First-principles data

Sc3PdCu2In3 (space group P-62m, hexagonal) was studied in r2SCAN meta-GGA, where its ε2^inter(0.5 eV) equals 30, its ε2^inter(0.75 eV) equals 41, its ε2^inter(1 eV) equals 27, its ε2^inter(1.25 eV) equals 26, its ε2^inter(1.5 eV) equals 25 and its ε2^inter(2 eV) equals 21.

Within r2SCAN meta-GGA, MgZr3Pd12 (space group P4/mmm, tetragonal) is found to have an ε2^inter(0.5 eV) of 38, an ε2^inter(0.75 eV) of 15, an ε2^inter(1 eV) of 5.4, an ε2^inter(1.25 eV) of 7.3, an ε2^inter(1.5 eV) of 18 and an ε2^inter(2 eV) of 43.

Zr3Pt (space group Pm-3n, cubic) was studied in r2SCAN meta-GGA, where its ε2^inter(3 eV) equals 11 and its ε2^inter(5 eV) equals 9.8.

Sr3Pt4Al4 (space group Cmcm) was studied in r2SCAN meta-GGA, where its ε2^inter(3 eV) equals 7.7 and its ε2^inter(5 eV) equals 4.8.

Within r2SCAN meta-GGA, TiNbMo (space group Fmm2) is found to have an ε2^inter(0.5 eV) of 122, an ε2^inter(0.75 eV) of 80, an ε2^inter(1 eV) of 52, an ε2^inter(1.25 eV) of 32, an ε2^inter(1.5 eV) of 27 and an ε2^inter(2 eV) of 23.

Within r2SCAN meta-GGA, Mg2Rh3Zn (space group Cmmm) is found to have an ε2^inter(3 eV) of 10 and an ε2^inter(5 eV) of 5.2.

Within r2SCAN meta-GGA, ZrMo2B4 (space group Immm, orthorhombic) is found to have an ε2^inter(0.5 eV) of 68, an ε2^inter(0.75 eV) of 48, an ε2^inter(1 eV) of 42, an ε2^inter(1.25 eV) of 31, an ε2^inter(1.5 eV) of 25 and an ε2^inter(2 eV) of 24.

RhPtGe4 (space group C2/c, monoclinic) was studied in r2SCAN meta-GGA, where its ε2^inter(3 eV) equals 18 and its ε2^inter(5 eV) equals 11.

Within r2SCAN meta-GGA, Ca4As2N (space group I4/mmm) is found to have an ε2^inter(3 eV) of 1.2 and an ε2^inter(5 eV) of 7.6.

Within r2SCAN meta-GGA, Zn3Ga8 (space group Pm-3m, cubic) is found to have an ε2^inter(3 eV) of 9.1 and an ε2^inter(5 eV) of 3.4.

Within r2SCAN meta-GGA, Sc6In2ON (space group Fm-3m, cubic) is found to have an ε2^inter(3 eV) of 12 and an ε2^inter(5 eV) of 7.1.

Within r2SCAN meta-GGA, Sc3ZrNi4 (space group R-3m, rhombohedral) is found to have an ε2^inter(0.5 eV) of 34, an ε2^inter(0.75 eV) of 17, an ε2^inter(1 eV) of 17, an ε2^inter(1.25 eV) of 13, an ε2^inter(1.5 eV) of 8.3 and an ε2^inter(2 eV) of 8.2.

Within r2SCAN meta-GGA, Ca3Cu2Au4 (space group C2/m, monoclinic) is found to have an ε2^inter(0.5 eV) of 62, an ε2^inter(0.75 eV) of 30, an ε2^inter(1 eV) of 14, an ε2^inter(1.25 eV) of 12, an ε2^inter(1.5 eV) of 15 and an ε2^inter(2 eV) of 13.

AgCu2SnTe4 (space group I-42m, tetragonal) was studied in r²SCAN+rVV10, where its ε2^inter(3 eV) equals 7.8 and its ε2^inter(5 eV) equals 8.7.

Within r2SCAN meta-GGA, Sr3Zn8In3 (space group Immm, orthorhombic) is found to have an ε2^inter(0.5 eV) of 89, an ε2^inter(0.75 eV) of 61, an ε2^inter(1 eV) of 49, an ε2^inter(1.25 eV) of 38, an ε2^inter(1.5 eV) of 34 and an ε2^inter(2 eV) of 21.

MgZrPd6 (space group P4/mmm, tetragonal) was studied in r2SCAN meta-GGA, where its ε2^inter(0.5 eV) equals 37, its ε2^inter(0.75 eV) equals 16, its ε2^inter(1 eV) equals 13, its ε2^inter(1.25 eV) equals 13, its ε2^inter(1.5 eV) equals 15 and its ε2^inter(2 eV) equals 35.

Within r2SCAN meta-GGA, Zr2Al (space group Cmcm, orthorhombic) is found to have an ε2^inter(0.5 eV) of 69, an ε2^inter(0.75 eV) of 48, an ε2^inter(1 eV) of 40, an ε2^inter(1.25 eV) of 37, an ε2^inter(1.5 eV) of 30 and an ε2^inter(2 eV) of 23.

Within r2SCAN meta-GGA, YSc5Al6 (space group Immm, orthorhombic) is found to have an ε2^inter(3 eV) of 14 and an ε2^inter(5 eV) of 5.6.

Ca2MgPd (space group P4/mmm, tetragonal) was studied in r2SCAN meta-GGA, where its ε2^inter(3 eV) equals 4.8 and its ε2^inter(5 eV) equals 3.4.

Sc3Mg2Ga4 (space group C2/m, monoclinic) was studied in r2SCAN meta-GGA, where its ε2^inter(0.5 eV) equals 65, its ε2^inter(0.75 eV) equals 50, its ε2^inter(1 eV) equals 28, its ε2^inter(1.25 eV) equals 24, its ε2^inter(1.5 eV) equals 22 and its ε2^inter(2 eV) equals 19.

Within r2SCAN meta-GGA, Y2ScRuGa3Ge2 (space group Amm2) is found to have an ε2^inter(3 eV) of 23 and an ε2^inter(5 eV) of 10.

LaY2Al2 (space group P4/mbm, tetragonal) was studied in r2SCAN meta-GGA, where its ε2^inter(0.5 eV) equals 86, its ε2^inter(0.75 eV) equals 54, its ε2^inter(1 eV) equals 36, its ε2^inter(1.25 eV) equals 26, its ε2^inter(1.5 eV) equals 18 and its ε2^inter(2 eV) equals 12.

Within r2SCAN meta-GGA, ZrCu9In2 (space group R-3m, rhombohedral) is found to have an ε2^inter(3 eV) of 11 and an ε2^inter(5 eV) of 7.4.

Within r²SCAN+rVV10, Pb2Sn3Se6 (space group C2/m, monoclinic) is found to have an ε2^inter(0.5 eV) of 12, an ε2^inter(0.75 eV) of 10, an ε2^inter(1 eV) of 10, an ε2^inter(1.25 eV) of 7.3, an ε2^inter(1.5 eV) of 7.4 and an ε2^inter(2 eV) of 13.